DFT results

At the r²SCAN with HSE06's shift level, melt-quenched amorphous Si0.72B0.28O1.26N0.4 (remark: a learned potential made the glass) shows a computed band gap energy by the Tauc method of 5.13 eV and a refractive index (633 nm) of 1.557.

At the r²SCAN with HSE06's shift level, amorphous Ge48Sb9Si5Se38 (remark: a learned potential made the glass; this method failed a lab check: Tauc gap, between like materials) shows a computed band gap energy by the Tauc method of 0.566 eV.